Simulation summary

HSE06 run on tetragonal GaInLaY(1 1 0) in P4mm, 10.4 Å thick film (remark: doubtful: it includes the strain energy of another functional's geometry) finished: surface energy = 0.93 J/m²